At the rev-vdW-DF2 level, H4GeNI3 in No. 146 (remark: doubtful: it relaxed to a cell whose proportions differ from the given one's by over 8%) shows a bulk modulus B of 11 GPa.

According to DFT-PBEsol, platinum monosilicide in No. 194 (at the lattice parameters of PtGe) has a bulk modulus B of 134 GPa.